{"compound": "HfZrIr2Sn2", "space_group": "Pmn21", "method": "MS-PBEl", "density of electronic states g(E) within roughly 0.4 eV on either side of the Fermi level [states/eV per atom]": 0.474}
{"compound": "HfNi6Sn", "space_group": "P4/mmm", "system": "Bi incorporated on the Sn sublattice, sublattice concentration 1/4", "method": "PBEsol", "remark": "doubtful: the average over energy may be far from the value at the Fermi level itself, and can even change the other way", "density of electronic states g(E) within roughly 0.4 eV on either side of the Fermi level [states/eV per atom]": 0.468}
{"compound": "Cs2VCl4Br2", "space_group": "I4/mmm", "method": "optB86b-vdW", "density of electronic states g(E) within roughly 0.4 eV on either side of the Fermi level [states/eV per atom]": 0.456, "degree of spin polarisation around E_F [%]": 98.91, "largest atomic spin magnetic moment [Bohr magnetons]": 1.034}
{"compound": "HfZrNb2Si2", "space_group": "I4mm", "system": "Bi incorporated on the Si sublattice (next to 4 Hf, 4 Nb and 1 Zr), sublattice concentration 1/10", "method": "r²SCAN", "density of electronic states g(E) within roughly 0.4 eV on either side of the Fermi level [states/eV per atom]": 0.436}
{"compound": "La2Ru3CoGa4", "space_group": "P-4m2", "system": "neutral Ru vacancy (site 1 of 3), simulation box of 30 atoms", "method": "HSEsol", "density of electronic states g(E) within roughly 0.4 eV on either side of the Fermi level [states/eV per atom]": 0.457}
{"compound": "BaSrRhGe", "space_group": "R3m", "system": "neutral Ba vacancy, 28-atom cell", "method": "r²SCAN", "density of electronic states g(E) within roughly 0.4 eV on either side of the Fermi level [states/eV per atom]": 0.882}
{"compound": "1T-VSe2", "system": "Pb incorporated on the vanadium sublattice, 11.1% Pb doping", "method": "rVV10", "density of electronic states g(E) within roughly 0.4 eV on either side of the Fermi level [states/eV per atom]": 0.721, "net spin magnetisation per cell [Bohr magnetons]": 0.000, "largest atomic spin magnetic moment [Bohr magnetons]": 0.000}
{"compound": "WMoNi2", "space_group": "P4/mmm", "system": "Fe incorporated on the W sublattice, sublattice concentration 1/8", "method": "r²SCAN", "density of electronic states g(E) within roughly 0.4 eV on either side of the Fermi level [states/eV per atom]": 0.900, "degree of spin polarisation around E_F [%]": -2.00, "largest atomic spin magnetic moment [Bohr magnetons]": 2.957}
{"compound": "CuAuSn", "space_group": "F-43m", "system": "neutral Au antisite on the Cu site, simulation box of 24 atoms", "method": "HSE06", "density of electronic states g(E) within roughly 0.4 eV on either side of the Fermi level [states/eV per atom]": 0.290}
{"compound": "Nb2MoN3", "space_group": "P-6m2", "system": "C incorporated on the N sublattice (site 2 of 3), sublattice concentration 1/24", "method": "r²SCAN+SOC", "density of electronic states g(E) within roughly 0.4 eV on either side of the Fermi level [states/eV per atom]": 0.389}
{"compound": "FePd3", "space_group": "P63/mmc", "method": "HSE06", "density of electronic states g(E) within roughly 0.4 eV on either side of the Fermi level [states/eV per atom]": 0.374, "degree of spin polarisation around E_F [%]": -37.58, "largest atomic spin magnetic moment [Bohr magnetons]": 3.818, "expt.": "FePd3 (AuCu3 type, Pm-3m): ordered moment = 2.73 μB (for Fe, literature value, atomic order possibly incomplete)"}
{"compound": "MgY2CoC", "space_group": "P4/mmm", "method": "WC", "density of electronic states g(E) within roughly 0.4 eV on either side of the Fermi level [states/eV per atom]": 0.612}
{"compound": "La2CuZn4Ga3", "space_group": "C222", "system": "Li substituting for Zn (site 3 of 3), 1 in 12", "method": "PBEsol", "density of electronic states g(E) within roughly 0.4 eV on either side of the Fermi level [states/eV per atom]": 0.465}
{"compound": "RhPtCu2", "space_group": "P4/mmm", "method": "r²SCAN+SOC", "density of electronic states g(E) within roughly 0.4 eV on either side of the Fermi level [states/eV per atom]": 1.275}
{"compound": "MgSc3Ru2", "space_group": "P4/mmm", "system": "Ir substituting for Ru, 1 in 8", "method": "TM", "density of electronic states g(E) within roughly 0.4 eV on either side of the Fermi level [states/eV per atom]": 0.526}
{"compound": "La2InBi5", "space_group": "Cmmm", "system": "Ge incorporated on the In sublattice, sublattice concentration 1/4", "method": "LDA", "density of electronic states g(E) within roughly 0.4 eV on either side of the Fermi level [states/eV per atom]": 0.532}
{"compound": "La2Cu4Ga3Sn", "space_group": "P-4m2", "system": "neutral Sn antisite on the Ga site (4-fold site), simulation box of 30 atoms", "method": "r²SCAN", "density of electronic states g(E) within roughly 0.4 eV on either side of the Fermi level [states/eV per atom]": 0.496}
{"compound": "Nb2SC MAX phase", "method": "PBEsol", "density of electronic states g(E) within roughly 0.4 eV on either side of the Fermi level [states/eV per atom]": 0.454}
{"compound": "Fe2AlGe", "space_group": "Pm-3m", "system": "As incorporated on the Ge sublattice (site 1 of 2), sublattice concentration 1/8", "method": "r²SCAN", "density of electronic states g(E) within roughly 0.4 eV on either side of the Fermi level [states/eV per atom]": 0.797}
{"compound": "VMo2NbS8", "space_group": "Cm", "method": "rVV10", "density of electronic states g(E) within roughly 0.4 eV on either side of the Fermi level [states/eV per atom]": 0.575}
{"compound": "LaYNi4Ga2", "space_group": "P-6m2", "system": "neutral native Ga interstitial, simulation box of 32 atoms", "method": "HSE06", "density of electronic states g(E) within roughly 0.4 eV on either side of the Fermi level [states/eV per atom]": 0.486}
{"compound": "ScIrNiIn", "space_group": "F-43m", "system": "neutral Ni vacancy, 32-atom cell", "method": "optB88-vdW", "density of electronic states g(E) within roughly 0.4 eV on either side of the Fermi level [states/eV per atom]": 0.568}
{"compound": "MgV2O4", "space_group": "I41/amd", "system": "Nb incorporated on the vanadium sublattice, sublattice concentration 1/8", "method": "r²SCAN", "density of electronic states g(E) within roughly 0.4 eV on either side of the Fermi level [states/eV per atom]": 0.321, "degree of spin polarisation around E_F [%]": 17.83, "net spin magnetisation per cell [Bohr magnetons]": 2.224, "largest atomic spin magnetic moment [Bohr magnetons]": 1.998}
{"compound": "Zr2TiRh3", "space_group": "Immm", "method": "r²SCAN+rVV10", "density of electronic states g(E) within roughly 0.4 eV on either side of the Fermi level [states/eV per atom]": 0.512}